{"formula": "clean germanium (001) 2×1 surface under an equibiaxial in-plane strain of −3.0%", "case": "neutral Si atom on Ge's site, 1.20 nm² surface cell", "xc": "r²SCAN+rVV10", "mean Si-host bond distance (Si in the 6th atomic layer) [Å]": 2.38, "mean length of the Si atom's bonds to the host (in the ninth atomic layer) [Å]": 2.38}